With DFT (PBEsol), we obtain for Mg2BeZnS4 [R3m] a signed birefringence (nε − nω) of -0.022.

Calculations on LaH2Br [R-3m] (at 4.5 GPa) with HSE06+D3 yield an atomic volume of 16.7 Å^3/atom.

Calculations on CaZn2Ga4 [I4/mmm] with BEEF-vdW yield a calculated band gap of 0.00 eV.

Calculations on ordered Sc0.5Al0.5N [P4/mmm] (at a pressure of 6 GPa) with PET-OMat-S (machine-learned potential) yield an atomic volume of 9.9 Å^3/atom.

Calculations on AgCuIn2SeSTe2 [P1] with DFT (r2SCAN) yield an atomic volume of 28.1 Å^3/atom.

With DFT (r2SCAN), we obtain for Gd2BiO2 [I4/mmm] (ε_biax = -1% in the (001) plane) a DOS within ~0.2 eV of EF of 0.124 states/eV per atom, a DOS spin polarization near EF of -3.30 %, a maximum spin magnetic moment on a single atom of 6.910 μ_B, an energy relative to the unstrained structure of 2.377 meV atom⁻¹ and a half-trace of the in-plane stress tensor (compression negative) of -1.862 GPa.

With DFT (PBEsol), we obtain for CuAu5Ga2 [I4/mmm] a DOS within ~0.4 eV of EF of 0.298 states/eV per atom and a largest normal-mode wavenumber at the simulation cell's Brillouin-zone center of 173.1 cm^-1.

Calculations on 2H-vanadium(IV) selenide with r²SCAN+D3(BJ)+SOC yield a magnetization M of 0.33 Bohr magnetons per atom.